When an Au atom occupying a Ga lattice site in corundum-type Ga2O3 (substituted fraction x = 1/16) is calculated with PBEsol+SOC, the cell spin magnetic moment is 1.951 μB, the maximum spin magnetic moment on a single atom is 0.849 μB and the maximum absolute local orbital moment is 0.287 μB.
We ran GGA-PBEsol on a Ti atom occupying a Mo lattice site in CsMo3S3 (space group P6_3/m, hexagonal) (substituted fraction x = 1/12) (remark: doubtful: the moment doesn't fit the electron count, so bands are partly filled on this k-mesh) and found that its cell spin magnetic moment is 0.666 μB and its maximum spin magnetic moment on a single atom is 0.204 μB.
We ran r2SCAN+rVV10 on neutral vanadium on the Mn site in a sheet of VMn3Te8 (supercell size: 36 atoms) (remark: doubtful: the moment doesn't fit the electron count, so bands are partly filled on this k-mesh) and found that its cell spin magnetic moment is 29.8 μB and its maximum spin magnetic moment on a single atom is 3.645 μB.
When a Hf atom occupying a W lattice site in h-WO3 (space group P6/mmm, hexagonal) (doped with 11.1% hafnium) is calculated with DFT-LDA (remark: doubtful: the cells may be in different spin or electronic states, so their differences needn't come from the stated change), the cell spin magnetic moment is 0.013 μB and the maximum spin magnetic moment on a single atom is 0.001 μB.
We ran r2SCAN+D3(BJ)-ATM on a Si atom occupying an O lattice site in lime (CaO) (substituted fraction x = 1/16) and found that its cell spin magnetic moment is 2 μB and its maximum spin magnetic moment on a single atom is 0.890 μB.
We ran SCAN+rVV10 on a Sc atom occupying a Sr lattice site in Sr2ZnWO6 (space group I4/m, tetragonal) (substituted fraction x = 1/6) and found that its cell spin magnetic moment is 1.001 μB and its maximum spin magnetic moment on a single atom is 0.308 μB.
We ran r2SCAN+rVV10 on a neutral vacancy on the Mn sublattice in Ca2MnSnSe4 (space group P2/m, monoclinic) (supercell size: 32 atoms) (remark: doubtful: the moment doesn't fit the electron count, so bands are partly filled on this k-mesh) and found that its cell spin magnetic moment is 13.13 μB and its maximum spin magnetic moment on a single atom is 4.591 μB.
When an Al atom occupying a vanadium lattice site in scheelite ScVO4 (substituted fraction x = 1/8) is calculated with r2SCAN+rVV10, the cell spin magnetic moment is 2 μB and the maximum spin magnetic moment on a single atom is 0.325 μB.
We ran GGA-PBEsol on a neutral Cd vacancy in Cd2HgO3 (space group Cm) (30-atom cell) (remark: doubtful: the moment doesn't fit the electron count, so bands are partly filled on this k-mesh) and found that its cell spin magnetic moment is 1.807 μB and its maximum spin magnetic moment on a single atom is 0.186 μB.
When a Br atom occupying a S lattice site (next to 1 Mg and 3 Y) in Mg2Y3CrS8 (space group R-3m, rhombohedral) (substituted fraction x = 1/16) is calculated with r²SCAN, the cell spin magnetic moment is 7 μB and the maximum spin magnetic moment on a single atom is 3.397 μB.
When Mn3Pt12Ga (space group P4/mmm, tetragonal) is calculated with r2SCAN+rVV10 (remark: doubtful), the cell spin magnetic moment is 13.41 μB.
We ran r2SCAN+rVV10 on a neutral As interstitial in Ga4P3As (space group Pm) (32-atom cell) and found that its cell spin magnetic moment is 1 μB and its maximum spin magnetic moment on a single atom is 0.283 μB.
We ran PBEsol+SOC on an Ag atom occupying a Zn lattice site (site 3 of 3) in Zn3Mo2O9 (space group P2_1/m, monoclinic) (substituted fraction x = 1/6) and found that its cell spin magnetic moment is 0.994 μB, its maximum spin magnetic moment on a single atom is 0.434 μB and its maximum absolute local orbital moment is 0.051 μB.
When As substituting for S (site 2 of 4) in RbIn5S8 (space group C2/m) (12.5% As) is calculated with TASK (remark: doubtful: the moment doesn't fit the electron count, so bands are partly filled on this k-mesh), the cell spin magnetic moment is 0.714 μB and the maximum spin magnetic moment on a single atom is 0.273 μB.
We ran GGA-PBEsol on a Sr atom occupying a Rb lattice site in Rb2Ag2HfS4 (space group C222, orthorhombic) (substituted fraction x = 1/8) (remark: doubtful) and found that its cell spin magnetic moment is 0.210 μB and its maximum spin magnetic moment on a single atom is 0.017 μB.
We ran LDA+U on an Au atom occupying a Ta lattice site in NiTa2O6 (space group P4_2/mnm, tetragonal) (substituted fraction x = 1/8) and found that its cell spin magnetic moment is 8 μB and its maximum spin magnetic moment on a single atom is 1.775 μB.
When neutral Cu at an interstitial site in BaSnF6 (space group Fm-3m, cubic) (supercell size: 32 atoms) is calculated with GGA-PBEsol, the cell spin magnetic moment is 1 μB and the maximum spin magnetic moment on a single atom is 0.474 μB.
When an Au atom occupying a Nb lattice site in lithium niobite (LiNbO2) (substituted fraction x = 1/8) is calculated with PBEsol+SOC, the cell spin magnetic moment is 1.985 μB, the maximum spin magnetic moment on a single atom is 0.301 μB and the maximum absolute local orbital moment is 0.026 μB.
We ran r2SCAN+rVV10 on Mo substituting for Mg in Mg3N2 (space group Ia-3) (1 in 24) and found that its cell spin magnetic moment is 4 μB and its maximum spin magnetic moment on a single atom is 1.711 μB.
We ran LDA+U on a Cr atom occupying a Sb lattice site in tellurantimony (Sb2Te3) (substituted fraction x = 1/14) and found that its cell spin magnetic moment is 3 μB and its maximum spin magnetic moment on a single atom is 3.563 μB.
We ran HSE on Mn substituting for V in paramontroseite VO2 (space group Pnma) (25% Mn) and found that its cell spin magnetic moment is 6 μB and its maximum spin magnetic moment on a single atom is 2.821 μB.
We ran GGA-PBEsol on a N atom occupying an O lattice site in Cd2OS (space group P3m1, trigonal) (doped with 11.1% nitrogen) (remark: doubtful) and found that its cell spin magnetic moment is 0.166 μB and its maximum spin magnetic moment on a single atom is 0.023 μB.
When Ru substituting for Cu in chalcopyrite CuAlSe2 (space group I-42d) (1 in 8) is calculated with GGA-PBEsol, the cell spin magnetic moment is 3 μB and the maximum spin magnetic moment on a single atom is 1.702 μB.
We ran mTASK on a Nb atom occupying a Re lattice site in SrReO3 (space group C2/m, monoclinic) (substituted fraction x = 1/6) and found that its cell spin magnetic moment is 2.003 μB and its maximum spin magnetic moment on a single atom is 1.314 μB.
When a Ti atom occupying a Cr lattice site (site 1 of 3) in TlCr5Se8 (space group P-1, triclinic) (substituted fraction x = 1/10) is calculated with r²SCAN, the cell spin magnetic moment is 28 μB and the maximum spin magnetic moment on a single atom is 3.105 μB.
We ran r2SCAN+rVV10 on a neutral vacancy on the Sb sublattice (site 1 of 2) in Sb2SnSe5 (space group P1, triclinic) (supercell size: 32 atoms) and found that its cell spin magnetic moment is 1 μB and its maximum spin magnetic moment on a single atom is 0.343 μB.
We ran HSE on a neutral Li vacancy in NaLiTa2S4 (space group P-3m1) (72-atom cell) (remark: doubtful) and found that its cell spin magnetic moment is 1 μB.
When a Ta atom occupying a Sn lattice site (3-fold site) in Sn3O4 (space group P2_1/c, monoclinic) (substituted fraction x = 1/12) is calculated with optB86b-vdW, the cell spin magnetic moment is 0.999 μB.
When a neutral vacancy on the Cr sublattice in AuCr4GaS8 (space group F-43m, cubic) (supercell size: 28 atoms) is calculated with r2SCAN+rVV10 (remark: not the ground state), the cell spin magnetic moment is 18 μB and the maximum spin magnetic moment on a single atom is 2.858 μB.
We ran GGA-PBEsol on a W atom occupying a Ru lattice site in Ba2LaRuO6 (space group R-3, rhombohedral) (substituted fraction x = 1/4) (remark: not the ground state) and found that its cell spin magnetic moment is 8 μB and its maximum spin magnetic moment on a single atom is 1.513 μB.
We ran r2SCAN+D3(BJ) on a Sb atom occupying a Te lattice site in Ga2S2Te (space group I4_1md, tetragonal) (substituted fraction x = 1/8) and found that its cell spin magnetic moment is 1 μB and its maximum spin magnetic moment on a single atom is 0.374 μB.
When Cd substituting for Sc in Y2ScN3 (space group Cmc21) (25% Cd) is calculated with r²SCAN (remark: doubtful: the moment doesn't fit the electron count, so bands are partly filled on this k-mesh), the cell spin magnetic moment is 0.708 μB and the maximum spin magnetic moment on a single atom is 0.184 μB.